## CaYAlHfO₆ (P-1, triclinic)
DFT-r2SCAN results
formation energy from the elements: -3.60 eV atom⁻¹

## TiNb₁₅Co₁₆Ge₁₂Si₄ (Pm, monoclinic)
DFT-r2SCAN results
formation energy from the elements: -0.50 eV atom⁻¹

## orthorhombic BiSbSe₃
optB86b-vdW results
formation energy from the elements: -0.31 eV atom⁻¹

## Na₂CaLa₂V₃O₁₃ (P2₁/m, monoclinic)
r²SCAN+U results
formation energy from the elements: -2.83 eV atom⁻¹

## Hf₈Ti₁₆O₄₇Te (Cm, monoclinic)
DFT-r2SCAN results
formation energy from the elements: -3.39 eV atom⁻¹

## In₈Ga₇Al₁₆RhO₄₈ (P2, monoclinic)
DFT-HSE06 results
formation energy from the elements: -2.33 eV atom⁻¹

## Hf2Au2N (P-3m1)
DFT-r2SCAN results
formation energy from the elements: -0.96 eV atom⁻¹

## CaLa₅Si₁₂ON₂₁ (P1, triclinic)
DFT-HSE06 results
formation energy from the elements: -1.46 eV atom⁻¹

## KCa₂Ta₃O₁₀ (P2₁/m, monoclinic)
DFT-r2SCAN results
formation energy from the elements: -3.18 eV atom⁻¹

## LaThRu₂ (Pmmn, orthorhombic)
DFT-r2SCAN results
formation energy from the elements: -0.31 eV atom⁻¹

## HgCd₅Te₂Se₄ (C2, monoclinic)
r²SCAN+rVV10 results
formation energy from the elements: -0.56 eV atom⁻¹

## MgInSbTe (P42/m)
r²SCAN+rVV10 results
formation energy from the elements: -0.52 eV atom⁻¹